Task: estimate the ωB97X-D3(BJ) result for the reactant complex of the gas-phase ligand exchange ScHBr2 + SiH4 → ScH2Br + SiH3Br (singlet).
Answer: scandium–bromine distance for the bond that the reaction cleaves 2.45 Å, Mayer bond order for the scandium–bromine bond that undergoes cleavage in the reaction 1.00, silicon–hydrogen distance for the bond that the reaction cleaves 1.51 Å, Mayer bond order for the silicon–hydrogen bond that undergoes cleavage in the reaction 0.81, r_Sc–H (bond formed during the reaction) 2.28 Å and Mayer bond order for the scandium–hydrogen bond established in the course of the reaction 0.14

Task: estimate the PBEsol on HSE06 geometries result for an indium-for-hafnium substitution in o-hafnium oxide in Pca21 (charge -2, spin 1/2, about C1 symmetry, nucleus: In with 5 O at 2.15 to 2.41 Å, part of the defect and with the most spin) (remark: this charge is never the stable one; the electron may be partly the host's own; the isotropic part lacks core polarization).
Answer: isotropic part of the ¹¹⁵In hyperfine interaction 11278 MHz and axial hyperfine parameter b for indium-115 (with A∥ = a + 2b) 15.7 MHz

Task: estimate the HSE06 result for a rhodium-for-gallium substitution in α-gallium nitride (charge -1, spin 3/2, about C3v symmetry, nucleus: Ga with 4 N at 1.95 Å, 5.19 Å from the atom with the most spin) (remark: the isotropic part lacks core polarization).
Answer: ⁶⁹Ga isotropic hyperfine coupling 5.10 MHz and anisotropic part (A∥ − a_iso)/2 of the ⁶⁹Ga hyperfine interaction 0.45 MHz

Q: What does HSE06 give for a vacancy–boron defect pair (V_N–B_Al) in wurtzite aluminum nitride (charge 0, spin 1/2, about Cs symmetry, nucleus: Al with 4 N at 1.88 to 1.91 Å, 2.87 Å from the atom with the most spin, mean of 2 alike, the lower in isotropic coupling's size of 2 such) (remark: the isotropic part lacks core polarization)?
A: The aluminum-27 A-tensor principal value closest to zero is 11.1 MHz, the principal ²⁷Al hyperfine coupling of second-largest magnitude is 11.9 MHz and the ²⁷Al principal hyperfine constant Aii (largest in magnitude) is 16.5 MHz.

Task: estimate the PBEsol result for silica in P41212 (α-cristobalite type, uniaxial-stress tension in the [001] direction, remaining stresses relaxed) (remark: past the first instability in r2SCAN).
Answer: true tensile stress σ at ε = 5% 2.09 GPa, true tensile stress σ at ε = 7.5% 3.17 GPa, true tensile stress σ at ε = 10% 4.31 GPa, true tensile stress σ at ε = 12.5% 5.67 GPa, true tensile stress σ at ε = 13.8% 6.75 GPa and true tensile stress σ at ε = 14.4% 7.40 GPa

Q: What does G0W0@ωB97X-D3(BJ)//ωB97X-D3(BJ) give for gaseous Ga(MeCp)Me2 (name: dimethyl(methylcyclopentadienyl)gallium)?
A: The EB of occupied level 1 (numbered from the HOMO, degenerate levels grouped) is 8.1 eV.

Task: estimate the r2SCAN+rVV10 on r2SCAN geometries result for an additional nickel atom in the amorphous La2Hf2O7 matrix (net charge +1, mean of the cells) (remark: not checked against measurements; a learned potential made the glass).
Answer: migration barrier over 10 Å from the lowest-energy site 1.34 eV

Task: estimate the r2SCAN with HSE06 band edges result for a manganese-for-aluminum substitution in ordered Ga0.25Al0.75P in P-43m (alloy with ordered site occupancies) (remark: this method missed its lab check on levels).
Answer: zero-phonon line energy E_ZPL for capture of an electron by the defect with charge 0 1.49 eV, relaxation energy for electron capture in charge state 0 0.25 eV, mean energy of the phonons coupled to electron capture by a center of charge 0 36 meV, lower-bound Huang-Rhys factor for capture of an electron by the defect with charge 0 7.0, classical ΔEb for nonradiative electron capture at charge 0 1.55 eV and PL band width W(300 K) for electron capture by the 0 state 0.29 eV

Task: estimate the LAK on r2SCAN geometries result for an O atom (bonded to 1 In, 1 Ga and 1 Zn; 3.31 Å from the defect) at an O vacancy (charge +2; the missing O was bonded to 1 In, 1 Ga and 1 Zn; nearest metals In at 2.2 Å, Ga at 2.5 Å, Zn at 2.7 Å, Zn at 2.7 Å and In at 3.5 Å) in amorphous In-Ga-Zn-O (In:Ga:Zn = 3:2:1) (remark: such values missed their lab check; a learned potential made the glass).
Answer: C_Q (e²qQ/h) of ¹⁷O 4.09 MHz

Q: What does DD-PBE0 on HSE06 geometries give for Si on C's site next to Ti on Si's site in 4H-SiC in P63mc (4H polytype, charge +1, spin 1/2, on the quasi-cubic site of C and the quasi-cubic site of Si, about C3v symmetry, nucleus: Si with 4 C at 1.88 to 2.00 Å, 6.66 Å from the atom with the most spin)?
A: The spin-up minus spin-down electron count in the atom's Voronoi cell is 0.013 electrons.

Q: What does G0W0@ωB97X-D3(BJ)//ωB97X-D3(BJ) give for gaseous PtOF (name: fluorooxoplatinum) (remark: not checked against measurements; a ground state's spin is unsure)?
A: The EB of occupied level 1 (numbered from the HOMO, degenerate levels grouped) is 11.1 eV, the EB of occupied level 2 (numbered from the HOMO, degenerate levels grouped) is 11.6 eV, the EB of occupied level 3 (numbered from the HOMO, degenerate levels grouped) is 11.7 eV, the EB of occupied level 4 (numbered from the HOMO, degenerate levels grouped) is 12.7 eV, the EB of occupied level 5 (numbered from the HOMO, degenerate levels grouped) is 13.1 eV and the EB of occupied level 6 (numbered from the HOMO, degenerate levels grouped) is 13.4 eV.

Q: What does LAK on r2SCAN geometries give for an In atom (bonded to 6 O at 2.19 to 2.37 Å) in amorphous In-Ga oxide (In:Ga = 3:1) (defect-free, quenched sample 6) (remark: such values missed their lab check, which had only other elements; a learned potential made the glass)?
A: The nuclear quadrupole interaction constant C_Q(¹¹⁵In) is 170 MHz.